r²SCAN+rVV10 run on α-quartz SiO2(0001) surface with 9.7 geminal OH groups per nm², etch step (*O)SiF3 + HF(g) + MeOH(g) → *OH + CH3OH(g) + SiF4(g) (HF breaking the last Si-O back bond, with MeOH as the proton's relay; once the site has reacted with 1 HF), simulation box with 1.44 nm² in-plane area finished: zero-point energy term ΔZPE in the reaction barrier from the adsorbed state = -0.02 eV, zero-point energy correction to the TS energy with respect to the isolated reactants = 0.13 eV, zero-point correction ΔE_ZPE to the adsorption energy of the co-adsorbed reactant pair = 0.15 eV, ΔE_ZPE (separated reactants → separated products) = 0.07 eV